When Sr4Nb2TiPbO12 (P4/mmm) is calculated with MACE-MPA-0 (machine-learned potential) (remark: doubtful: the cell and its end members may not have kept one structure), the Sr2NbTiO6–Sr2NbPbO6 mixing energy (P4/mmm endmembers as reference) is 6.028 meV/atom.